DFT results

* trigonal Zr3NbAl2C2 [P3m1, trigonal]: r²SCAN Zr 4d orbital occupancy per atom 2.9, normalized first moment of the occupied Zr 4d projected density of states about EF -2.36 eV, Nb 4d orbital occupancy per atom 4.1, normalized first moment of the occupied Nb 4d projected density of states about EF -2.73 eV, Al 3p orbital occupancy per atom 2.2, normalized first moment of the occupied Al 3p projected density of states about EF -2.13 eV
* orthorhombic TiW [Pmmn, orthorhombic]: r²SCAN Bader partial charge averaged over Ti sites 0.87 e, Bader partial charge averaged over W sites -0.87 e
* VFe4Ni15 [P4/mmm]: r²SCAN principal EFG component Vzz at the V site 0.61 ×10²¹ V/m², vanadium electric field gradient (EFG) asymmetry parameter 0.00, V NQCC (absolute value) 0.768 MHz, max. NQR freq. (V) 0.165 MHz
* Li2CoAgH6 [P-3m1]: r²SCAN Bader partial charge averaged over Li sites 0.90 e, Bader partial charge averaged over Co sites 0.25 e, Bader partial charge averaged over Ag sites 0.28 e, Bader partial charge averaged over H sites -0.39 e